Simulation summary

* low-density non-crystalline InGaZnO4 (mass density 5.53 g/cm³), H atom (neighbours Ga at 1.69 Å (which has 4 O), In at 1.99 Å (5 O); nearest O at 2.45 and 2.51 Å) at an O vacancy holding one H (charge -1; as H on metal; the missing O was bonded to 3 In and 1 Ga; nearest metals Ga at 2.0 Å, In at 2.2 Å, In at 2.3 Å, In at 2.7 Å and In at 3.0 Å): r²SCAN (remark: such values missed their lab check, which had only other elements; a learned potential made the glass; metals trap two of the electrons, and in HSE06 such forms are almost never as stable as charge +1) ²H NMR quadrupolar coupling parameter C_Q 0.042 MHz, EFG asymmetry parameter η 0.74